{"compound": "InF3 surface with (01-12) orientation", "system": "reaction In(HCOO)* + F* + HCOOH(g) → In(HCOO)2* + HF(g) at a top In atom (originally bonded to 6 F), 1.17 nm² cell", "method": "r2SCAN+rVV10", "remark": "not checked against measurements; a state may be metastable", "reaction energy of the ligand's uptake [eV]": -0.17}
{"compound": "a shorted capacitor of polar (Pca21) ZrO2 (001) between VO2-ended SrVO3(001) electrodes", "system": "8 cation planes thick, cubic perovskite SrVO3 strained to fit the film, abrupt single-domain model, polarization counted from cubic fluorite, planes counted from the interface that the polarization points away from", "method": "r2SCAN+rVV10", "remark": "not checked against measurements; the electrode is strained by up to 6.3%; an electrode reconstructed", "density of states at the Fermi level in cation plane 7 [per eV per cation]": 0.0054, "density of states at the Fermi level in cation plane 8 [per eV per cation]": 0.057}
{"compound": "H-transfer step from adsorbed CH3OH to the Mo(111) surface, CH3OH* → CH2OH* + H*", "method": "harmonic transition-state theory on r2SCAN+rVV10//rev-vdW-DF2", "remark": "the same calculation in rev-vdW-DF2 missed its lab check on barriers", "log10 of the forward rate constant in s⁻¹ (200 °C)": 4.8, "log10 of the forward rate constant in s⁻¹ (300 °C)": 6.1, "log10 of the forward rate constant in s⁻¹ (400 °C)": 7.1, "log10 of the backward rate constant in s⁻¹ (300 °C, per site at unit coverages)": 1.7, "log10 of the reaction probability per collision from the gas (300 °C)": -1.2}
{"compound": "t-phase Hf0.5Zr0.5O2 (space group P42/nmc) with 12.5 cation% La and 6.25 cation% W", "system": "stress-free, one quasi-random Hf13Zr13La4W2O64 cell", "method": "PBEsol", "remark": "not checked against measurements; the tetragonal cell is distorted, and is tetragonal only on average", "shortest edge of the pseudocubic cell [Å]": 5.094, "middle edge of the pseudocubic cell [Å]": 5.192, "longest edge of the pseudocubic cell [Å]": 5.333}
{"compound": "amorphous In-Ga-Zn oxide (In:Ga:Zn = 2:1:1)", "system": "Ga atom (bonded to 4 O; 3.85 Å from the defect) at an O vacancy (charge +2; the missing O was bonded to 3 In and 1 Zn; nearest metals Zn at 2.1 Å, In at 2.2 Å, In at 2.8 Å, In at 2.9 Å and Ga at 3.1 Å)", "method": "LAK on r2SCAN geometries", "remark": "such values missed their lab check; a learned potential made the glass; includes a lasting rearrangement of the glass", "quadrupole coupling C_Q of ⁷¹Ga [MHz]": 14.1}
{"compound": "C", "space_group": "No. 227", "system": "(O_C + As_C) complex, in its lowest form at each charge", "method": "DD-r2SCAN", "remark": "the pair may not be bound", "transition level above valence band (+2/+1) [eV]": 0.59, "pressure coefficient of the transition level's height above the valence band (+2/+1) [meV/GPa]": -6, "pressure coefficient of the transition level's depth below the conduction band (+2/+1) [meV/GPa]": 11}
{"compound": "an adlayer of OH on Si/Ti-terminated Ti5Si3(0001)", "system": "1.44 nm² cell", "method": "rev-vdW-DF2", "remark": "the program warned about an electronic state", "work function (0.7 per nm²) [eV]": 4.19, "mean Bader charge per adsorbate (0.7 per nm²) [e]": -0.72, "work function (2.8 per nm²) [eV]": 3.69}
{"compound": "gaseous ZrCl3(acac)", "system": "name: (acetylacetonato)trichlorozirconium", "method": "ωB97M-V//ωB97X-D3(BJ)", "C 2p share of the extra electron's orbital in the relaxed anion [%]": 64, "O 2p share of the extra electron's orbital in the relaxed anion [%]": 14, "Zr 4d share of the extra electron's orbital in the relaxed anion [%]": 8, "H 1s share of the extra electron's orbital in the relaxed anion [%]": 8, "root-mean-square radius of the extra electron's orbital in the relaxed anion [Å]": 2.2}
{"compound": "product complex of the gas-phase reaction CoCp(CO)2 + C6H5OH → Co(OC6H5)(CO)2 + CpH", "system": "singlet; second reactant: a molecular model of a phenolic hydroxyl; surface modeled: an oxidised carbon mask, or a resist", "method": "ωB97X-D3(BJ)", "H-C distance (bond that the reaction forms) [Å]": 1.10, "H-C Mayer bond order (bond that the reaction forms)": 0.93}
{"compound": "splitting of a free RhCl2 molecule into neutral RhCl and Cl fragments", "method": "B2GP-PLYP-D3(BJ)//ωB97X-D3(BJ)", "remark": "not checked against measurements", "bond dissociation energy at 0 K [eV]": 2.99}
{"compound": "4H-SiC", "system": "(N_C + F_C) complex, in its lowest form at each charge", "method": "DD-r2SCAN", "remark": "the pair may not be bound; not checked against measurements", "transition level above valence band (+2/0) [eV]": 2.37, "pressure coefficient of the transition level's height above the valence band (+2/0) [meV/GPa]": 12, "pressure coefficient of the transition level's depth below the conduction band (+2/0) [meV/GPa]": -9}
{"compound": "second transition state in the aqueous cleavage of the Si-C bond of Si(OH)3-CH3 (a cluster model of a low-k organosilicate) by water (helped by ethylenediamine)", "system": "3 further explicit waters, etchant at 1 mol/L, associative path; at this point: Si-C breaks and H transfer", "method": "B3LYP-D4/C-PCM", "Si-C distance (bond to the leaving group) [Å]": 2.783, "magnitude of the imaginary frequency [cm-1]": 297}
{"compound": "gas-phase reaction LiEt → LiH + C2H4", "method": "PBE0-D3(BJ)", "magnitude of the transition state's imaginary frequency [cm-1]": 501, "C-H distance in the transition state (breaking bond) [Å]": 1.937, "Li-C distance in the transition state (breaking bond) [Å]": 2.086, "Li-H distance in the transition state (forming bond) [Å]": 1.610}
{"compound": "non-crystalline In–Ga–Zn oxide with [In]:[Ga]:[Zn] = 5:1:6", "system": "O atom (bonded to 1 In and 2 Zn; 3.60 Å from the defect) at interstitial H (charge -1; as H on metal; nearest metals In at 1.9 Å, In at 2.0 Å, In at 2.2 Å, Zn at 2.9 Å and In at 3.5 Å)", "method": "r2SCAN", "remark": "such values missed their lab check; a learned potential made the glass; usually not the lowest form at this charge; includes a lasting rearrangement of the glass; the sign means little, as η is near 1", "quadrupole coupling C_Q of ¹⁷O [MHz]": -3.05, "field-gradient asymmetry η": 0.91}
{"compound": "cleavage of gaseous (LiI)2 into the monomer anion LiI⁻ and a neutral LiI monomer upon electron capture", "method": "CCSD(T)//ωB97X-D3(BJ)", "remark": "not checked against measurements", "thermochemical threshold energy at 0 K [eV]": 1.15}
{"compound": "hexagonal La2O3", "space_group": "No. 164", "system": "O_i defect, charge +1, spin 1/2, about Ci symmetry, nucleus: O with 1 O at 1.32 Å and 3 La at 2.55 to 2.60 Å, part of the defect and with the most spin, mean of 2 alike", "method": "r2SCAN on HSE06 geometries", "remark": "this charge is never the stable one; the sign means little, as η is near 1", "quadrupole coupling eQVzz/h of ¹⁷O [MHz]": 13.7}
{"compound": "Zn-Ge co-doped wurtzite GaN with 4.17% Zn and 4.17% Ge on the cation sites", "system": "stress-free, one quasi-random Ga44Zn2Ge2N48 cell", "method": "r2SCAN+rVV10", "remark": "not checked against measurements", "electromechanical coupling kt² [%]": 1.6}
{"compound": "gaseous WF6(NMe3)", "system": "name: hexafluoro(trimethylamine)tungsten", "method": "r2SCAN-D4//ωB97X-D3(BJ)", "remark": "not checked against measurements", "vertical ionization energy [eV]": 10.82, "adiabatic ionization energy (the cation is in loosely held pieces) [eV]": 7.71, "vertical electron affinity [eV]": 1.21, "adiabatic electron affinity (the anion is in loosely held pieces) [eV]": 2.37, "anion vertical detachment energy (the anion is in loosely held pieces) [eV]": 3.15}
{"compound": "Al3Nb", "space_group": "No. 139", "system": "vacancy-mediated Al self-diffusion jump, 2.88 Å jump with fractional vector -0.5, 0, -0.25, from the 2b Al site to the 4d Al site, D022 structure", "method": "PBEsol + a wind-force scattering model", "remark": "the same calculation in r2SCAN missed its lab check; the scattering model may not suit this case; may be far off, as the crystal has few carriers; the calculated sign isn't robust; its sign is often wrong in transition metals", "electron-wind coefficient K, the wind's effective charge times the resistivity (negative if pushed along the electron flow) (current along the jump) [μΩ cm]": -23}
{"compound": "monoclinic HfO2(-111) hydroxylated to 2.3 bridged and 2.3 terminal OH groups/nm²", "system": "surface O atom (bonded to Hf, and to Zr of the adsorbate; accepting an H bond from O; level with the adsorbate-free surface's top heavy atom) beside the adsorbed product of the step O-H* + Zr(NMe2)4 → O-Zr(NMe2)3* + HNMe2, coverage 0.76 per nm²", "method": "r2SCAN+rVV10", "remark": "the product may have lower forms", "bond length O-Hf [Å]": 2.06, "bond length O-Zr (to the adsorbate) [Å]": 1.93, "hydrogen-bond length from H to its acceptor (accepted from O) [Å]": 1.89}
{"compound": "H-transfer step from adsorbed CHCHCHC to the Ir(211) surface, CHCHCHC* → CCHCHC* + H*", "method": "harmonic transition-state theory on RPBE//rev-vdW-DF2", "remark": "the barrier may be far too high, as the path may not begin at the reactant's lowest pose", "log10 of the forward rate constant in s⁻¹ (200 °C)": 7.7, "log10 of the forward rate constant in s⁻¹ (300 °C)": 8.7, "log10 of the forward rate constant in s⁻¹ (400 °C)": 9.4, "log10 of the backward rate constant in s⁻¹ (300 °C, per site at unit coverages)": 7.1}
{"compound": "fcc Cu", "system": "vacancy-mediated Ni diffusion on the Cu sublattice, path: the lowest for long-range travel", "method": "r2SCAN", "remark": "a rival form or path lies close; the same calculation in PBEsol missed its lab check", "lowest principal value of the saddle's elastic dipole less the ground state's orientation average (positive if it expands the crystal) [eV]": -0.4, "middle principal value of the saddle's elastic dipole less the ground state's orientation average (positive if it expands the crystal) [eV]": -0.4, "highest principal value of the saddle's elastic dipole less the ground state's orientation average (positive if it expands the crystal) [eV]": 6.0}
{"compound": "free-standing (010) slab of polar orthorhombic (Pca21) ZrO2 with 2 cation layers", "system": "polar axis c, with 2 × (O replaced by 2 F) on each face per 27 Å² cell", "method": "LDA on r2SCAN+rVV10 geometries", "remark": "not checked against measurements; the film left that phase as it relaxed, and what it became depends on the search; rough, as the bare film leaves this phase", "energy change from the bare film (per O replaced by 2 F, taking up HF and giving off H2O, negative if favorable) [eV]": -2.538}
{"compound": "H-containing amorphous SiOCN (11 at.% H, simulated as Si40O40N18C10H14)", "system": "reaction Si-N + HCl → Si-Cl + H-N of one molecule with one Si-N bond, at one 1.72 Å bond picked for a low transition state, with the attacked Si bonded to 1 O and 3 N, and the leaving N to 1 H and 2 Si at angles of 116° and 116° to the bond", "method": "PBE0-D3(BJ) on r2SCAN+rVV10 geometries", "remark": "barely checked against measurements; the glass is a bond-switching model; probably about 0.2 eV too low, to judge by coupled cluster on molecules; the highest of 2 saddles; the attacked bond doesn't fully break", "transition-state energy (relative to the free gas and the empty glass) [eV]": -0.49, "activation barrier (from the molecule's lowest state beside the bond) [eV]": 0.08}
{"compound": "reaction 2 CoCp(CO)2(g) + SiCl4(g) + 3 H2(g) → Co2Si(s) + 2 CpH(g) + 4 CO(g) + 4 HCl(g)", "method": "RPBE//rev-vdW-DF2", "remark": "this method missed its lab check, putting depositions too far uphill", "electronic reaction energy [eV]": 4.52, "reaction free energy with each gas at 1 bar (200 °C) [eV]": 1.44, "reaction free energy with each gas at 1 bar (300 °C) [eV]": 0.82, "reaction free energy with each gas at 1 bar (400 °C) [eV]": 0.21}
{"compound": "bixbyite Y2O3", "system": "Li_Y defect, on the 8a site with 6 O neighbours at a mean 2.28 Å", "method": "DD-RSH-CAM", "remark": "this charge state isn't settled", "distance from the Li atom to its nearest neighbour, O (charge -1) [Å]": 2.05, "displacement of the Li atom from the lattice site (charge -1) [Å]": 0.53, "distance from the Li atom to its nearest neighbour, O (charge -2) [Å]": 2.15, "displacement of the Li atom from the lattice site (charge -2) [Å]": 0.35}
{"compound": "sinoite (Si2N2O)", "system": "(H_i + F_O) complex, charge -2", "method": "r2SCAN", "Bader charge of N (one atom 3.3 Å from the defect's centre) [e]": -2.31, "Bader charge of Si (one atom 3.3 Å from the defect's centre) [e]": 3.11, "Bader charge of N (one atom 3.4 Å from the defect's centre) [e]": -2.31, "Bader charge of O (one atom 3.6 Å from the defect's centre) [e]": -1.65, "Bader charge of N (one atom 3.7 Å from the defect's centre) [e]": -2.30, "Bader charge of O (one atom 3.9 Å from the defect's centre) [e]": -1.63}
{"compound": "AlN", "space_group": "No. 186", "system": "ordered alloy with beryllium at a site fraction x = 1/8 on the aluminum sublattice, wurtzite structure, neutral Al7BeN8 cell of symmetry P3m1, in tension along [0001], other stresses relaxed", "method": "r2SCAN", "transverse strain (perpendicular to the load and to [2-1-10], at 11.2% tensile strain) [%]": -1.9}
{"compound": "amorphous SiO2 with 1.4 free OH per nm²", "system": "etch step (*O)SiF3 + HF(g) + H2O(g) → *OH + H2O(g) + SiF4(g) (HF breaking the last Si-O back bond, with H2O as the proton's relay; once the site has reacted with 2 HF), at the Si that starts bonded to F at 1.56, F at 1.57, F at 1.58 and O at 1.59 Å, whose 1.59 Å bond breaks, 1.45 nm² cell", "method": "r2SCAN+rVV10", "remark": "not checked against measurements; one patch of a glass that a learned potential made; one site of one small amorphous model; the surface is metastable, as it has a lower form", "reaction energy (from the separated reactants to the separated products) [eV]": -0.04, "reaction energy (from the separated reactants to the separated products, at the best site found) [eV]": -0.12, "reaction energy (from the separated reactants to the adsorbed products, before desorption) [eV]": -1.20, "desorption energy of both gaseous products [eV]": 1.17}
{"compound": "cleavage of the Si–N bond of the silicon nitride cluster model Si(NH2)3-NHSiH3 by H2SO4 in aqueous solution", "system": "3 further explicit waters, etchant at 1 mol/L, its parts already together, associative path", "method": "ωB97M-V/SMD//B3LYP-D4", "remark": "this method missed its lab check; the change with temperature is unreliable; probably overstates the barrier, as another protonated group would leave first; ωB97M-V's Si-N barriers are far below those from measured etch rates", "Gibbs energy barrier at 80 °C (largest rise from the reactants or any minimum reached first) [kJ/mol]": 56.3, "log10 of the Eyring rate per bond in s⁻¹ (80 °C, 1 mol/L of preassociated etchant)": 4.5, "Gibbs energy barrier at 160 °C (largest rise from the reactants or any minimum reached first) [kJ/mol]": 58.4, "log10 of the Eyring rate per bond in s⁻¹ (160 °C, 1 mol/L of preassociated etchant)": 5.9}
{"compound": "added calcium atom in amorphous SiO2 of normal density made by bond switching", "system": "charge +2, mean over cells", "method": "r2SCAN+rVV10 on r2SCAN geometries", "remark": "not checked against measurements; the glass is a bond-switching model", "barrier to migrate 10 Å from its lowest site [eV]": 1.07}
{"compound": "gas-phase reaction Zn(C2H5)Cl → Zn(C2H5) + Cl", "method": "CCSD(T)//PBE0-D3(BJ)", "remark": "not checked against measurements", "reaction enthalpy at 298 K [kJ/mol]": 456.5}